- V4CoZn (P4/mmm): PBEsol+DMFT max. long-lived d moment (PM state) 0.372 μ_B, instantaneous d-shell moment (maximum over sites) 1.958 μ_B, quasiparticle mass enhancement 1.385
- L12 Pd₃Au: PBEsol+DMFT max. long-lived d moment (PM state) 0.109 μ_B, instantaneous d-shell moment (maximum over sites) 0.699 μ_B, quasiparticle mass enhancement 1.205
- hexagonal Hg₃Ni₂Zr (P6/mmm, no. 191): PBEsol+DMFT max. long-lived d moment (PM state) 0.087 μ_B, instantaneous d-shell moment (maximum over sites) 0.956 μ_B, quasiparticle mass enhancement 1.243
- TiRhNi2 (I4/mmm): PBEsol+DMFT max. long-lived d moment (PM state) 0.181 μ_B, instantaneous d-shell moment (maximum over sites) 1.590 μ_B, quasiparticle mass enhancement 1.575
- tetragonal AgNi₅ (P4/mmm, no. 123): PBEsol+DMFT max. long-lived d moment (PM state) 0.381 μ_B, instantaneous d-shell moment (maximum over sites) 1.042 μ_B, quasiparticle mass enhancement 2.464
- hexagonal NiO₂ (P6₃mc, no. 186): PBEsol+DMFT max. long-lived d moment (PM state) 0.000 μ_B, instantaneous d-shell moment (maximum over sites) 1.191 μ_B
- rhombohedral Mo₄V (R3̄m, no. 166): PBEsol+DMFT max. long-lived d moment (PM state) 0.126 μ_B, instantaneous d-shell moment (maximum over sites) 1.831 μ_B, quasiparticle mass enhancement 1.139
- cubic IrNbSi (F4̄3m, no. 216): PBEsol+DMFT max. long-lived d moment (PM state) 0.041 μ_B, instantaneous d-shell moment (maximum over sites) 1.683 μ_B